Simulation summary

Cu (Fm-3m), Si_Cu + N_i defect complex, cell with 108 lattice sites, defect–defect distance 3.30 Å, 3 bridging host atoms, N 6-fold coordinated to Cu; DFT (r2SCAN) (remark: not checked against measurements); binding energy (positive for attraction): -0.122 eV
Al (Fm-3m), Ru_Al + H_i defect complex, supercell of 108 sites, pair distance 4.41 Å, 1 shared host neighbour, H with 4 neighbouring Al; DFT (r2SCAN) (remark: not checked against measurements); binding energy (positive for attraction): -0.004 eV